DFT results

Formula & Space group & System & Theory & Distance from the Cr atom to its nearest neighbour, As (charge +1) [Å] & Displacement of the Cr atom from the lattice site (charge +1) [Å] & Distance from the Cr atom to its nearest neighbour, As (charge 0) [Å] & Displacement of the Cr atom from the lattice site (charge 0) [Å] & Distance from the Cr atom to its nearest neighbour, As (charge -1) [Å] & Displacement of the Cr atom from the lattice site (charge -1) [Å] \\
\hline
In3AlAs4 & P-43m & Cr on Al's site, an ordered alloy & DFT-HSE06 & 2.44 & 0.01 & 2.48 & 0.11 & 2.52 & 0.00 \\
B3 AlAs & - & Cr dopant on an Al site (CrAl) & DD-RSH-CAM & 2.50 & 0.10 & 2.49 & 0.08 & 2.51 & 0.01 \\